Simulation summary

1. NbCo (#62): DFT (r2SCAN) absorptive part ε2 of the interband dielectric function averaged from 800 to 2500 nm 49